compound, symmetry, system, method, distance from antimony to the furthest atom in its first coordination sphere [Å], average transverse strain [%]
Bi2Sb4Se2Te7, C2/m, +0.8% uniaxial strain along [010], PBE+D3(BJ), 3.101, -0.270